Na6Ni3MnSb2O12 in No. 3 was studied in HSE06, on the structure from r2SCAN+U, where its high-frequency dielectric constant equals 3.37.
Within r2SCAN+D4, HgAs2 in No. 164 is found to have a ΔE_f of 0.02 eV/atom.
Within r2SCAN+rVV10, Dy3Cd8 in R-3m is found to have a bulk modulus B_0 of 66 GPa.
Within r2SCAN meta-GGA, BaCd4Ge2 in No. 65 is found to have a cell volume per atom of 24.0 Å^3/atom.
Within phonons alone in r2SCAN, at 300 K, Sc5SbTe5 in No. 12 is found to have a r2SCAN electron mean free path at room temperature of 7.7 nm.
the Mn3Fe (110) surface in No. 71 was studied in r2SCAN+rVV10, where its specific surface energy equals 2.47 J/m².
MgAs2O6 in No. 162 was studied in HSE06 hybrid DFT, where its phonon thermal conductivity along a at room temperature from the BTE with HSE06 force constants equals 24.49 W/mK, its HSE06-BTE κ_l ∥ b at room temperature equals 24.49 W/mK, its κ_L,c (300 K, BTE, HSE06) equals 8.73 W/mK, its MFP below which phonons contribute 50% of κ_lat at room temperature (HSE06, BTE) equals 44.9 nm, its average isotopically pure lattice thermal conductivity at room temperature (BTE, HSE06) equals 19.37 W/mK and its proportion of heat-carrying phonon scattering due to 4-phonon interactions at room temperature (Peierls-Boltzmann equation, HSE06 hybrid functional) equals 4.5 %.
Within phonons at Γ and the response to a field (r2SCAN+rVV10), Hg2BeTe3 in No. 9 is found to have a static dielectric constant used in AMSET of 17.3 and an effective polar-mode energy E_po of 12 meV.
CaHf(BO3)2 in No. 148 was studied in r2SCAN meta-GGA, where its ΔE_f equals -3.20 eV/atom.
Y2Ti3O9 in No. 33 was studied in r2SCAN+rVV10, where its magnetic moment equals 0.00 μB per atom.
Within the Boltzmann equation for a metal (r2SCAN, scaled by Ziman's formula, with PBEsol's spin-orbit correction), RaNb7O9 in No. 123 is found to have a phonon-limited resistivity at 77 K from the Ziman formula (r2SCAN, including any spin-orbit correction) of 3.32 uOhm cm.
Ca4MgSn3 in No. 140 was studied in r2SCAN meta-GGA, where its calculated density equals 3.93 g/cc, its E_hull (compound itself excluded from the hull) equals 13 meV atom⁻¹, its atomization energy per atom equals 3.18 eV/atom and its Fermi-level density of states equals 0.84 per eV per atom.
Within r2SCAN, harmonic, C14 Nb2Co3Si is found to have a lowest zone-center optical phonon frequency from r2SCAN (imaginary modes shown as negative) of 79 cm^-1, a maximum Γ-point phonon frequency ω_max (r²SCAN, no non-analytic term correction) of 448 cm^-1, an ω_min at cell-doubling q-points (r2SCAN, negative if imaginary) of 54 cm^-1, a softest unstable phonon frequency calculated with the r2SCAN functional (negative, or 0 if there is none) of 0 cm^-1, a maximum phonon frequency (r2SCAN) of 448 cm^-1 and a mode-averaged phonon frequency ω_avg from the r2SCAN meta-GGA of 213 cm^-1.
Within HSE06 hybrid DFT, Ca3UO6 in No. 148 is found to have a calculated smallest valence-to-conduction band separation at the same k-point of 4.16 eV.
BaSr2O3 in No. 164 was studied in r2SCANh, where its cell volume per atom equals 18.4 Å^3/atom.
the Zr4SiC2 (10-12) surface in No. 194 was studied in r2SCAN meta-GGA, where its work function φ equals 3.14 eV.
Within isotropic Eliashberg theory in r2SCAN, Er5As4Se in No. 71 is found to have a T_c (isotropic Migdal–Eliashberg) of 0.0 K.
Within r2SCAN meta-GGA, the Ca2LaGeN (110) surface in No. 123 is found to have a specific surface energy of 0.84 J/m².
Within HSE06 hybrid DFT, alpha-BaZr(PO4)2 in No. 12 is found to have a calculated band gap of 6.21 eV.
Within HSE06 hybrid DFT, Ca3Al2O6 in No. 148 is found to have a magnetic moment of 0.00 μB per atom.
Within r2SCAN meta-GGA, Rb2Te3O7 in P-1 is found to have a cell volume per atom of 19.4 Å^3/atom.
Within r2SCAN meta-GGA, the Zr5GaSn3 (11-20) surface in No. 193 is found to have a work function φ of 4.03 eV.
the Cd3BeS4 (102) surface in No. 121 was studied in r2SCAN+rVV10, where its E_vac − E_VBM equals 6.41 eV.
CdZnGe2P4 in I-4 was studied in r2SCAN's bands fitted to HSE06's (with spin-orbit coupling), where its E_g used (HSE06+SOC) equals 1.85 eV.